Computed values

hydroxylated α-Al2O3(0001), with 15.3 bridging OH per nm², Al atom (bonded to 3 H and N, and to O of the surface) of intact adsorbed AlH3(NEtMe2), coverage 0.73 per nm²
functional: HSE06 ΔSCF on r²SCAN+rVV10 geometries
remark: not checked against measurements
core-level Al 2p3/2 binding-energy shift (relative to Al bonded to 3 H and N in gaseous AlH3(NEtMe2)): -1.05 eV

amorphous HfO2 with 6.7 OH per nm², Al atom (in C6H19AlN3; bonded to 3 N, and to O of the surface) of reacted Al(NMe2)3 (turned into C6H19AlN3 (with H from the slab, on Hf and O)), coverage 0.84 per nm²
functional: HSE06 ΔSCF on r²SCAN+rVV10 geometries
remark: not checked against measurements; one small patch, and a learned potential made the glass; other products may be lower
core-level Al 2p3/2 binding-energy shift (relative to Al bonded to 3 N in gaseous Al(NMe2)3): 0.05 eV

bare TiN(100) surface, Al atom (in AlCl2; bonded to 2 Cl, and to N and Ti of the surface) of the adsorbed product of the step AlCl3 → AlCl2* + Cl*, at a coverage of 0.86/nm²
functional: r²SCAN ΔSCF on r²SCAN+rVV10 geometries
remark: not checked against measurements; the product may have lower forms
XPS chemical shift of Al 2p3/2 vs. Al bonded to 3 Cl in AlCl3(g) (adsorbate-free surface work function added): -6.39 eV
initial-state Al 2p3/2 binding energy shift (vs. Al bound to 3 Cl in gaseous AlCl3, work function of the adsorbate-free surface added): -3.12 eV
final-state (FS) term of the Al 2p3/2 CLS (ref. Al bound to 3 Cl in AlCl3 gas, adsorbate-free surface WF added): -3.27 eV

pristine wurtzite ZnO(10-10), Al atom (in C4H10AlO; bonded to O and C, and to 2 O of the surface) of the adsorbed product of the step AlMe2(OiPr) → AlMe(OiPr)* + Me*, at a coverage of 0.75/nm²
functional: r²SCAN ΔSCF on r²SCAN+rVV10 geometries
remark: not checked against measurements; the product may have lower forms
Al 2p3/2 CLS (ref. Al bonded to O and 2 C in gas-phase DMAI): -0.52 eV
initial-state part of the Al 2p3/2 shift (relative to Al bonded to O and 2 C in gaseous AlMe2(OiPr)): 0.84 eV
final-state shift ΔEf of the Al 2p3/2 level relative to Al bonded to O and 2 C in gaseous Me2Al(O-i-Pr): -1.36 eV

F-covered Si(100)-p(2×1) with all dimers doubly occupied (one F per dimer Si), Al atom (in C4H10Al; bonded to 2 C, and to 2 F of the surface) of reacted AlEt3 (split into C4H10AlF (with F from the slab, on F) and C2H5 (on Si)), at a coverage of 0.85/nm²
functional: HSE06 ΔSCF on r²SCAN+rVV10 geometries
remark: not checked against measurements; other products may be lower
Al 2p3/2 BE shift vs. Al bonded to 3 C in AlEt3(g): 0.61 eV

bare AlN(10-10) surface, surface Al atom (bonded to 3 N, and to N of the adsorbate; level with the adsorbate-free surface's top heavy atom; Al-N 1.80 to 1.89 Å, Al-adsorbate N 2.00 Å; one of 3 alike) beside reacted Ta(NMe2)5 (split into C8H24N4Ta (on Al and N) and C2H6N (on Al)), at a coverage of 0.59/nm²
functional: r²SCAN ΔSCF on r²SCAN+rVV10 geometries
remark: its lab check passed, but had no case like this; other products may be lower
aluminum 2p3/2 core-electron binding energy shift (ΔCEBE) from the same level in the substrate: 0.16 eV
initial-state contribution to the Al 2p3/2 core-level shift relative to the substrate peak: 0.11 eV
final-state contribution to the Al 2p3/2 core-level shift relative to the substrate peak: 0.05 eV